With one-shot HSE06 on r²SCAN+rVV10 orbitals and geometries, we obtain for a free-standing (001) slab of tetragonal (P42/nmc) ZrO2 with 6 cation layers (top and bottom surfaces each with 4 H2O added per 26 Å², Miller indices of the 3.6 × 3.6 × 5.2 Å cell) (remark: not checked against measurements) an energy of the uncleaved crystal above the bulk monoclinic phase (space group P21/c) of 96.6 meV per cation.

With LDA on r²SCAN+rVV10 geometries, we obtain for a free-standing (001) slab of tetragonal (P42/nmc) Hf0.5Zr0.5O2 with 6 cation layers (Miller indices referred to a 3.6 × 3.6 × 5.2 Å cell, alternating Hf and Zr planes, 3 H2O adsorbed per 26 Å² cell on each surface) (remark: not checked against measurements) an energy of the uncleaved crystal above the bulk monoclinic phase (space group P21/c) of 84.5 meV per cation.

Calculations on a suspended 6-cation-layer-thick membrane cut parallel to the (101) plane of polar orthorhombic HfO2 (Pmn2_1) (orientation given for a 3.4 × 5.1 × 3.8 Å bulk cell, uncapped, face labels follow the film's initial, as-cut polarization) with HSE06 on r²SCAN+rVV10 geometries (remark: not checked against measurements) yield an energy of the uncleaved crystal above the bulk monoclinic phase (space group P21/c) of 135.6 meV per cation.